Calculated properties

CuFeO(PO4) (space group C2/c) was studied in r2SCAN+U, where its formation energy equals -1.85 eV atom⁻¹. Within r2SCAN+U, Cr5F12 (space group #21) is found to have a formation energy of -2.78 eV atom⁻¹. Within HSE06 hybrid DFT, tetragonal PbSnF4 (space group #129) is found to have a formation energy of -2.32 eV atom⁻¹. orthorhombic antiperovskite Ca3PN was studied in r2SCAN+rVV10, where its formation energy equals -1.28 eV atom⁻¹.